Compound  System  Method  ⟨d(Cl–Si)⟩ over 2 Si neighbors of the defect Cl [Å]
4H-silicon carbide  Cl replacing C, 4H polytype, charge state 0, point group Cs  RPBE at r2SCAN's lattice  2.276